Calculations on Ca on the Ta site in B-Ta2O5 (optimal growth conditions for doping, Ca at -7.07 eV and Ta at -8.07 eV on a chemical-potential scale where the pure elements are 0) with r2SCAN with HSE06 band edges + a polaron self-interaction correction (remark: not checked against measurements) yield a formation energy with Fermi level at valence band top (charge -2) of 9.08 eV.
With r2SCAN with HSE06 band edges, we obtain for interstitial Li in beta-MoSi2 (P6222) (in the growth that favours it most, with chemical potentials relative to the elements of -0.2 eV for Li) (remark: an unsure finite-size correction; a lower state may be missing; not checked against measurements) a formation energy with Fermi level at valence band top (charge +1) of 4.23 eV and a formation energy with Fermi level in mid gap of 4.50 eV.